{"formula": "Sc₈Si", "sg": "I4/mmm", "xc": "DFT-PBEsol", "formation energy [eV atom⁻¹]": -0.13}
{"formula": "Hf₂Si", "sg": "I4/mcm", "xc": "hybrid DFT (HSE06)", "formation energy [eV atom⁻¹]": -0.82, "expt.": "formation enthalpy = -190 kJ/mol (298 K)"}
{"formula": "Ge8H24N6NiO4", "sg": "P-1", "xc": "rVV10", "formation energy [eV atom⁻¹]": -0.05}
{"formula": "Na₂LiSbSe₄", "sg": "I-4", "xc": "PET-OMat-S (machine-learned potential)", "formation energy [eV atom⁻¹]": -0.74}
{"formula": "ordered AlP₀.₅Sb₀.₅", "sg": "P3m1", "xc": "DFT (r2SCAN)", "formation energy [eV atom⁻¹]": -0.41}
{"formula": "MgCd₂Sc₆In₃", "sg": "C2/m", "xc": "WC", "remark": "doubtful: it includes the strain energy of another functional's geometry", "formation energy [eV atom⁻¹]": -0.40}
{"formula": "ZrGaNi6", "sg": "P4/mmm", "xc": "MACE-MPA-0 (machine-learned potential)", "formation energy [eV atom⁻¹]": -0.36}
{"formula": "In5N3As2", "sg": "R3m", "xc": "MACE-MPA-0 (machine-learned potential)", "formation energy [eV atom⁻¹]": 0.12}
{"formula": "YCdAl₄", "sg": "F-43m", "xc": "DFT (r2SCAN)", "formation energy [eV atom⁻¹]": -0.17}
{"formula": "Mg₂SnO₄", "sg": "P-3m1", "xc": "SCAN", "remark": "doubtful: it includes the strain energy of another functional's geometry", "formation energy [eV atom⁻¹]": -2.34}
{"formula": "La₂RhGa₄Ge₂", "sg": "I4/mmm", "xc": "BEEF-vdW", "remark": "doubtful: it includes the strain energy of another functional's geometry", "formation energy [eV atom⁻¹]": -0.64}
{"formula": "KAuH₃", "sg": "I4/mmm", "xc": "DFT (r2SCAN)", "formation energy [eV atom⁻¹]": -0.24}
{"formula": "BaAlO₃", "sg": "Pm-3m", "xc": "DFT (LDA)", "formation energy [eV atom⁻¹]": -2.98}
{"formula": "ordered InSe₀.₅S₀.₅", "sg": "P-3m1", "xc": "r²SCAN+D3(BJ)", "formation energy [eV atom⁻¹]": -0.70}
{"formula": "LaGaAsBi", "sg": "C222₁", "xc": "WC", "remark": "doubtful: it includes the strain energy of another functional's geometry", "formation energy [eV atom⁻¹]": -0.71}
{"formula": "CuGaTi₂O₆", "sg": "R3", "xc": "WC", "remark": "doubtful: it includes the strain energy of another functional's geometry", "formation energy [eV atom⁻¹]": -2.33}
{"formula": "Ru2RhNi2Ti5", "sg": "R-3m", "xc": "SevenNet-l3i5 (machine-learned potential)", "formation energy [eV atom⁻¹]": -0.64}
{"formula": "VRu₂Ga", "sg": "P4₂/mmc", "xc": "TPSS", "remark": "doubtful: it includes the strain energy of another functional's geometry", "formation energy [eV atom⁻¹]": -0.45}
{"formula": "AuAlS₂", "sg": "I-42d", "xc": "DFT (LDA)", "formation energy [eV atom⁻¹]": -0.69}
{"formula": "MgZn2HgSe4", "sg": "Aem2", "xc": "r²SCAN+D4", "remark": "doubtful: it includes the strain energy of another functional's geometry", "formation energy [eV atom⁻¹]": -0.83}
{"formula": "NiAu₂AgIn₂", "sg": "R3m", "xc": "r²SCAN+rVV10", "remark": "doubtful: it includes the strain energy of another functional's geometry", "formation energy [eV atom⁻¹]": 0.03}
{"formula": "Hf₂ZrPd₄Ge₂Si₂", "sg": "Immm", "xc": "BEEF-vdW", "formation energy [eV atom⁻¹]": -0.74}
{"formula": "HfTi3MoC5", "sg": "R3m", "xc": "hybrid DFT (HSE06)", "remark": "doubtful: it includes the strain energy of another functional's geometry", "formation energy [eV atom⁻¹]": -0.81}
{"formula": "Ru₅Ni₃", "sg": "Im-3m", "xc": "DFT-PBEsol", "formation energy [eV atom⁻¹]": 0.39}